- wurtzite AlN (P63mc), B on Al's site next to Ga on Al's site, charge +1, spin 1/2, about C1 symmetry, nucleus: Al with 4 N at 1.86 to 1.88 Å, 1.88 Å from the atom with the most spin, the higher in isotropic coupling's size of 2 such: r²SCAN on HSE06 geometries (remark: the sign means little, as η is near 1) ²⁷Al quadrupolar coupling constant -3.29 MHz
- alpha-Al2O3 (R-3c), Nb on Al's site, charge -1, spin 3/2, about C3 symmetry, nucleus: Al with 6 O at 1.87 to 1.98 Å, 2.68 Å from the atom with the most spin: PBEsol on HSE06 geometries ²⁷Al quadrupolar coupling constant 1.60 MHz, net spin within the atom's Voronoi cell 0.019 electrons